DFT results

Task: estimate the GGA-PBEsol result for wurtzite ZnO doped with 4.17% Mg on the cation sites (zero stress, one Zn46Mg2O48 SQS supercell, best unconstrained minimum-energy path found for switching 48 f.u.) (remark: not checked against measurements).
Answer: polarization reversal barrier 56.9 meV per formula unit

Q: What does HSE06 on r2SCAN+rVV10 geometries give for ZrO2 (polar orthorhombic Pca2₁) doped with Dy on 6.25% of the cation sublattice and charge-balanced by vacancies on 1.56% of O sites (cell relaxed to zero stress, single Zr30Dy2O63 SQS, all units switched together via the tetragonal structure) (remark: not checked against measurements)?
A: The polarization reversal barrier is 31.6 meV per formula unit.